DFT results

Within DFT-r2SCAN, yuanjiangite (AuSn) is found to have a lowest optical phonon at the zone centre (negative if imaginary) of 48.79 cm⁻¹.
Within DFT-r2SCAN, trigonal W$_{3}$Rh$_{2}$Pt (P3m1) is found to have a density of 17.44 g/cm³, a mean distance to the nearest neighbour of 2.718 Å, a lattice constant a of 2.765 Å, a lattice constant c of 13.69 Å and a mean distance from the W site to its 12 nearest neighbours of 2.783 Å.
Within DFT-HSE06, tetragonal Na$_{2}$TlSbSe$_{4}$ (I$\bar{4}$2m) is found to have a calculated smallest direct gap of 2.625 eV.
Within DFT-PBEsol, trigonal BaP$_{2}$O$_{6}$ (P$\bar{3}$1m) (remark: doubtful) is found to have a hole mass (harmonic mean over directions) of 3.333 m_e.
Within DFT-PBEsol, antiperovskite La$_{3}$AlC is found to have a lowest optical phonon at the zone centre (negative if imaginary) of -97.93 cm⁻¹.
tetragonal CaCu$_{2}$Sn (P4/mmm) was studied in r²SCAN+SOC, where its density of states within about 0.2 eV of the Fermi level equals 0.401 states/eV per atom and its mean Fermi velocity equals 8.248 10⁵ m/s.
trigonal ZrMoSe$_{3}$Te (P3m1) was studied in PBEsol+DMFT, where its largest lasting moment of a d shell in the paramagnet equals 0.235 μB, its largest instantaneous moment of a d shell equals 1.895 μB and its mass enhancement of the quasiparticles equals 1.163.
tetragonal Cu$_{4}$ZrS$_{4}$ (I$\bar{4}$2m) ((110)-plane biaxial strain: +1.6%) was studied in DFT-r2SCAN, where its volume equals 19 Å³/atom.
Ga5PN2Sb2 (R3m) was studied in DFT-HSE06 (remark: doubtful: it includes the strain energy of another functional's geometry), where its formation energy equals 0.1 eV/atom.
Within DFT-r2SCAN, CsCo2P2 (I4/mmm) (remark: without LO-TO splitting) is found to have a highest zone-center phonon frequency of 391 cm-1.
Within PBEsol+D3(BJ), cubic CaAg$_{5}$ (F$\bar{4}$3m) is found to have a density of states within about 0.2 eV of the Fermi level of 0.421 states/eV per atom.
Within optB88-vdW, trigonal Hg$_{2}$Cd$_{2}$S$_{3}$Se (P3m1) (remark: doubtful: it includes the strain energy of another functional's geometry) is found to have a formation energy of -0.5 eV/atom.
Within PET-OMAD-S (machine-learned potential), cubic ZrPtSn (F$\bar{4}$3m) (uniaxial strain ε = +1.5% along [001]) is found to have a volume of 21 Å³/atom.
orthorhombic Sc$_{2}$SSe$_{2}$ (Immm) was studied in PET-OMat-S+D3(BJ) (machine-learned potential), where its shear modulus (Hill average) equals 34.92 GPa, its Young's modulus (Hill average) equals 87.40 GPa, its Poisson's ratio (Hill average) equals 0.251, its longitudinal speed of sound in a polycrystal equals 5.017 km/s, its transverse speed of sound in a polycrystal equals 2.891 km/s and its elastic Debye temperature equals 339.8 K.
orthorhombic Zr$_{4}$IrCu (Cmmm) was studied in DFT (LDA), where its density of states within about 0.2 eV of the Fermi level equals 0.546 states/eV per atom.
Pb2HfZrO6 (R3) was studied in DFT-r2SCAN (remark: without LO-TO splitting), where its highest zone-center phonon frequency equals 663 cm-1.